TM gives the (110) surface of Au5 Hf3 (P4/mmm) (film 12.4 angstroms in thickness) (remark: doubtful: it includes the strain energy of another functional's geometry) a surface formation energy of 1.69 J/m2. PBEsol+SOC predicts that a Ge substitutional on As in As1 Ca1 F1 Mg1 O4 (C2/c) (1 in every 4 substituted) has a net μ_spin per cell of 1 μ_B, a largest single-site spin moment (m_max) of 0.385 μ_B and a maximum absolute m_orb over all atomic sites of 0.004 μ_B. vdW-DF2 predicts that a neutral missing Te atom (next to 2 Bi and 4 In) in Bi1 In3 Te4 (I4/mmm) (32-atom supercell, elemental reference states) (remark: doubtful: it includes the strain energy of another functional's geometry) has an E_form of 0.15 eV. DFT (r2SCAN) predicts that the (11-20) surface of ordered In₀.₇₅Al₀.₂₅P (R-3m) (film 3.8 angstroms in thickness) has an ionization energy of 4.77 eV.